Calculated properties

We ran DFT (PBEsol) on Ta3VO10 (Pm) (at 20 GPa) (remark: doubtful) and found that its average electron effective mass is 1.95 m_e. When ScZnAlO4 (scandium zinc aluminum oxide) (#160) (biaxial ε∥ = -1.2%, (0001) plane) is calculated with DFT (PBEsol), the average electron effective mass is 0.41 m_e. When trigonal Se (-2.25% [11-20] uniaxial strain) is calculated with rev-vdW-DF2 (remark: doubtful: it relaxed to a cell whose proportions differ from the given one's by over 8%), the average electron effective mass is 0.09 m_e. We ran DFT (PBEsol) on InSc2BN4 (Cm) (-1.5% biaxial strain in the (010) plane) and found that its average electron effective mass is 0.20 m_e. When ordered Hf0.25Zr0.25Ti0.5O2 (#21) is calculated with r2SCAN meta-GGA, the average electron effective mass is 0.86 m_e. We ran DFT-LDA on ordered Sc0.8Ga0.2N (#166) (remark: doubtful: the gap is so narrow that the bands may be inverted) and found that its average electron effective mass is 0.30 m_e. When HfZr3O8 (C2/c) is calculated with DFT (PBE), the average electron effective mass is 0.87 m_e. We ran DFT (PBE) on Sc2O3 (R3m) and found that its average electron effective mass is 0.89 m_e. When Na3LiCl4 (P-43m) is calculated with DFT (PBE), the average electron effective mass is 0.49 m_e. When ZnGa2SiO6 (I4/m) is calculated with r²SCAN+D3(BJ), the average electron effective mass is 0.31 m_e. When Pb2TiSnO6 (lead titanium tin oxide) (#25) (biaxial ε∥ = +1%, (100) plane) is calculated with DFT (PBEsol), the average electron effective mass is 0.59 m_e. When ordered Cd0.5Zn0.5O (#166) (fixed MgZnO2 cell) is calculated with DFT (PBEsol), the average electron effective mass is 0.20 m_e. When LaHO2 (P21/m) (-4.5% biaxial strain in the (001) plane) is calculated with r2SCAN meta-GGA, the average electron effective mass is 0.66 m_e. We ran DFT (PBEsol) on ordered Ge1.5Si1.5N4 (#146) and found that its average electron effective mass is 0.35 m_e. When GeSc2Se2Te2 (I-4m2) (-3.6% biaxial strain in the (001) plane) is calculated with r2SCAN meta-GGA, the average electron effective mass is 0.42 m_e. We ran DFT (PBEsol) on forsterite (Mg2SiO4) (#62) (-3% [100] uniaxial strain) and found that its average electron effective mass is 0.41 m_e.